Calculated properties

| formula | case | method | remark | result |
|---|---|---|---|---|
| Ti diffusion along the Σ7 (21-30)[0001] symmetric tilt grain boundary in hcp Ru | - | DFT (PBEsol) | the same calculation in r2SCAN missed its lab check | Ti–V pair migration energy along [0001] (Ru sites) 1.95 eV; Ti–V pair migration energy along [4-510] (Ru sites) 2.64 eV |
| Ti diffusion along the coincidence interface of Ru(0001) with Ta-terminated WC-type TaN(0001) | 16:13 coincidence cell, rotation angle 13.9°, TaN strained by 2.2% and 2.2% | RPBE | the same calculation in r2SCAN missed its lab check; an idealized interface | Ti–V pair migration energy along [2-1-10] (Ru sites) 2.17 eV; Ti–V pair migration energy along [01-10] (Ru sites) 2.17 eV |